Simulation summary

According to r²SCAN, B at the coincidence-site-lattice interface Rh(111)/bcc Ta(110) (lowest-energy site, 1 solute atom per 0.75 nm², 6:5 coincidence of surface unit cells, 19.5° in-plane rotation, Ta strained by -0.4% and -2.4%) (remark: an idealized interface, with no sites tried inside the Ta) has a shortest B-Rh distance from the solute of 2.02 Å, a B solute charge from Bader analysis of 0.24 e and a volume of the Voronoi polyhedron around the B solute of 8.6 Å3.